First-principles data

Calculations on LaFeO₃ (P4/mbm, no. 127) with PBEsol+DMFT yield a calculated VBM–CBM gap of 1.6 eV.